Calculated properties

With HSE06+BSE, we obtain for MnSiO₃ (R3̄, No. 148) ((0001)-plane biaxial strain: +1.6%) a binding energy of the first direct exciton of 1.116 eV, an energy of the first bright exciton of 4.051 eV and a BSE refractive index at 589 nm of 1.884. When unstrained MnSiO3 (rhodonite, P-1) is measured, the refractive index is 1.733 (at 589 nm).
With HSE06+BSE, we obtain for SiH3I (Pmn21) (at 1.5 GPa) a binding energy of the first direct exciton of 0.758 eV and a BSE refractive index at 589 nm of 2.105.
With HSE06+BSE, we obtain for CdNa₂I₄ (Cmmm, No. 65) a binding energy of the first direct exciton of 0.822 eV, an energy of the first bright exciton of 2.967 eV and a BSE refractive index at 589 nm of 2.183.
With HSE06+BSE, we obtain for quartz (SiO₂) (P3₂21, No. 154) (pressurized to 4 GPa) a binding energy of the first direct exciton of 1.057 eV and a BSE refractive index at 589 nm of 1.633. As measured, SiO2 (quartz, P3121) at ambient pressure has a refractive index of 1.5442 (at 589 nm, 293 K). As measured, SiO2 (α-quartz, P3121) at ambient pressure has an exciton binding energy of 0.6 eV (single crystal, approximate, absorption edge minus first exciton peak).
Calculations on YBaF₅ (P4/mmm, No. 123) ((001)-plane biaxial strain: -1.5%) with HSE06+BSE yield a binding energy of the first direct exciton of 1.199 eV and a BSE refractive index at 589 nm of 1.688.
With HSE06+BSE, we obtain for KAuO2 (Cmcm) (+1.5% biaxial strain in the (001) plane) a binding energy of the first direct exciton of 2.304 eV.
With HSE06+BSE, we obtain for NaBO₂ (Cmc2₁, No. 36) (-3% [010] uniaxial strain) a binding energy of the first direct exciton of 1.373 eV, an energy of the first bright exciton of 4.420 eV and a BSE refractive index at 589 nm of 1.579. Measurements on unstrained NaBO2 (R-3c) find a refractive index of 1.461 (at 589 nm, least principal value).
Calculations on rhombohedral NaN₃ with HSE06+BSE yield a binding energy of the first direct exciton of 4.024 eV.
With HSE06+BSE, we obtain for RbO3Cl (P21/m) (on the lattice of KO3Cl) a binding energy of the first direct exciton of 3.344 eV, an energy of the first bright exciton of 4.798 eV and a BSE refractive index at 589 nm of 1.650. Experimentally, unstrained RbO3Cl (R3m) has a refractive index of 1.572 (at 589 nm, in the basal plane).
Calculations on InHCl (I4/mmm) with HSE06+BSE yield a binding energy of the first direct exciton of 0.611 eV, an energy of the first bright exciton of 2.992 eV and a BSE refractive index at 589 nm of 2.432.
Calculations on γ-Mg₂SiO₄ with HSE06+BSE yield a binding energy of the first direct exciton of 0.622 eV and a BSE refractive index at 589 nm of 1.742. As measured, Mg2SiO4 (forsterite) has a refractive index of 1.67 (at 589 nm, single value for birefringent crystal).
Calculations on YAg₂KCl₆ (R3̄, No. 148) (in the unit cell of KAg₂BiCl₆) with HSE06+BSE yield a binding energy of the first direct exciton of 1.329 eV, an energy of the first bright exciton of 3.570 eV and a BSE refractive index at 589 nm of 1.823.